formula & symmetry & system & method & result \\
\hline
CdZn$_{3}$Se$_{4}$ & Amm2, orthorhombic & Li-on-Cd substitution (LiCd) & HSE06 & (0/-) acceptor level above the valence band 0.06 eV; (0/-) acceptor level below the conduction band 1.97 eV \\
Mn$_{0.5}$Nb$_{0.5}$NiP & Pnma, orthorhombic & chemically disordered alloy & r2SCAN & E$_{mix}$ 14.3 meV/atom; regular-solution interaction parameter 0.171 eV per shared site; mass density 7.23 g/cm³; unit-cell volume increase over the Vegard value 1.1 % \\